AgPu(PO₄)₂ in P-1, no. 2 was studied in r2SCAN shifted to the HSE06 gap, where its theoretical excess of the optical onset over the energy gap equals 0.07 eV, its direct-transition absorption onset at α = 10 × 10⁴ cm⁻¹ equals 2.76 eV, its direct optical absorption coefficient α at λ = 589 nm equals 0.00 per μm and its maximum theoretical PV efficiency for a 0.5-micrometer-thick absorber (direct absorption only) equals 14.0 %.
Within r2SCAN meta-GGA, Ti3GeC in Pnma is found to have a worst-axis ρ_0λ of 52.7 ×10⁻¹⁶ Ω m².
Within r2SCAN meta-GGA, tetragonal CeC₂ is found to have an electric field gradient (EFG) V_zz at carbon nuclei of -5.65 ×10²¹ V/m² and a η_Q(C) of 0.00.
Y₅Sc in Cmmm, no. 65 was studied in r2SCAN meta-GGA, where its theoretical energy gap equals 0.0 eV.
Within r2SCAN meta-GGA, γ''-NbNi3 in I4/mmm is found to have a worst-axis ρ_0λ of 17.9 ×10⁻¹⁶ Ω m².
Within r2SCAN meta-GGA, Sc3PtCu2In3 in P-62m is found to have a Sc-3d N(E_F) per eV per Sc atom of 0.82, a Pt-5d N(E_F) per eV per Pt atom of 0.15, a Cu-3d N(E_F) per eV per Cu atom of 0.082, an In-5s N(E_F) per eV per In atom of 0.019 and an In-5p N(E_F) per eV per In atom of 0.37.
Within r2SCAN meta-GGA, Ti₃In in Pm-3n, no. 223 is found to have an In quadrupolar coupling magnitude of 4.64 MHz and a max. NQR freq. (In) of 0.741 MHz.
Within r2SCAN meta-GGA, La₂Ir₄Ga₃Sb in P-4m2, no. 115 is found to have an interband ε_2 at 0.5 eV of 41, an interband ε_2 at 0.75 eV of 31, an interband ε_2 at 1 eV of 45, an interband ε_2 at 1.25 eV of 32, an interband ε_2 at 1.5 eV of 28 and an interband ε_2 at 2 eV of 17.